First-principles data

We ran GGA-PBEsol on La5Ir2Sn (space group Fmmm) and found that its density of states within about 0.4 eV of the Fermi level is 0.940 states/eV per atom.

When a neutral silver-site vacancy (V_Ag) (site 1 of 2) in Ag2MnAlS4 (space group No. 82) (32 atoms per supercell) is calculated with r²SCAN, the mean outward shift of the defect site's first shell of neighbours is -0.057 Å and the largest shift of a host atom is 0.077 Å.

When a (110)-oriented Mn5FeCo4 surface (space group No. 123) (5.9-Å-thick slab) is calculated with r²SCAN, the density of states within about 0.2 eV of the Fermi level is 0.567 states/eV per atom, the spin polarisation near the Fermi level is -22.18 % and the largest spin moment on one atom is 3.768 μB.

When a neutral silicon-site vacancy (V_Si) (site 2 of 2) in Ge7Si2C3 (space group No. 8) (36 atoms per supercell) is calculated with GGA-PBEsol, the density of states within about 0.4 eV of the Fermi level is 0.164 states/eV per atom.

When calcium at the zirconium position (Ca_Zr) (12-fold site) in Zr5Te4 (space group No. 87) (sublattice concentration 1/15) is calculated with r²SCAN, the substitution energy is 1.2 eV.

We ran r²SCAN on a (11-20)-oriented MgLu2TiO6 surface (space group No. 148) (10.9-Å-thick slab) and found that its ionization energy is 6.3 eV.

We ran HISS on a (001)-oriented Ta8Nb3 surface (space group No. 12) (10.9-Å-thick slab) and found that its density of states within about 0.2 eV of the Fermi level is 0.955 states/eV per atom.

We ran HSE06 on mercury at the aluminum position (Hg_Al) in CNAS (Ca3Al3Si2NbO14) (sublattice concentration 1/6) and found that its substitution energy is 9.8 eV.

When Cu3Au-type Mg3In is calculated with PET-OMAD-S (machine-learned potential), the bulk modulus is 38 GPa.

We ran GGA-PBEsol on a (110)-oriented monoclinic ZnMoO4 surface (3.6-Å-thick slab) and found that its surface energy is 0.6 J/m².

When a (100)-oriented YTaO4 surface (space group No. 31) (3.5-Å-thick slab) is calculated with GGA-PBEsol, the ionization energy is 6.0 eV.

When Ru6Pt (space group No. 166) is calculated with PET-OMAD-S (machine-learned potential), the bulk modulus is 315 GPa.

When a (11-20)-oriented Pd3Au2In2Sn surface (space group No. 160) (4.4-Å-thick slab) is calculated with HSE06 (remark: doubtful), the density of states within about 0.2 eV of the Fermi level is 0.451 states/eV per atom.

We ran HSE06 on iron at the palladium position (Fe_Pd) in Pd2CuAl (space group No. 139) (dopant: Fe, 10%) and found that its density of states within about 0.4 eV of the Fermi level is 0.266 states/eV per atom, its spin polarisation near the Fermi level is -21.28 %, its net spin moment of the cell is 2.486 μB and its largest spin moment on one atom is 2.962 μB.

When nickel at the germanium position (Ni_Ge) in Hf2Ge (space group No. 140) (sublattice concentration 1/8) is calculated with HSEsol, the density of states within about 0.4 eV of the Fermi level is 0.499 states/eV per atom.

When lanthanum at the barium position (La_Ba) in BaMnAl3 (space group No. 221) (sublattice concentration 1/8) is calculated with GGA-PBEsol (remark: doubtful), the density of states within about 0.4 eV of the Fermi level is 0.422 states/eV per atom.

When a (100)-oriented YbNi2Si2 surface (space group No. 139) (7.8-Å-thick slab) is calculated with GGA-PBEsol (remark: doubtful), the density of states within about 0.2 eV of the Fermi level is 1.721 states/eV per atom.

When a (001)-oriented Ag6Al surface (space group No. 12) (12.6-Å-thick slab) is calculated with GGA-PBEsol, the work function is 4.2 eV.

We ran r²SCAN on Ta2Nb3Pt (space group Cmmm) and found that its formation energy is -0.2 eV per atom.

When a (11-20)-oriented Mg2YCu2Ge2 surface (space group No. 166) (6.3-Å-thick slab) is calculated with HSE06 (remark: doubtful: the cells may differ in a second way, such as a distortion that only some of them made, so their differences needn't come from the stated change), the density of states within about 0.2 eV of the Fermi level is 0.365 states/eV per atom.

When the (100) surface of MgZn3O4 (space group I4/mmm) (10.6 Å film) is calculated with GGA-PBEsol, the surface energy is 0.8 J/m².

We ran PET-OMAD-S (machine-learned potential) on a (010)-oriented Al2B2N3As surface (space group No. 8) (5.3-Å-thick slab) and found that its surface energy is 1.3 J/m².

When a sheet of TiSn3S2Se6 (space group No. 8) (1 monolayer) is calculated with MS-B86bl (remark: doubtful: it includes the strain energy of another functional's geometry), the formation energy is -0.5 eV per atom.

We ran WC on LaFeCuAl5 (space group No. 5) and found that its density of states within about 0.4 eV of the Fermi level is 0.530 states/eV per atom.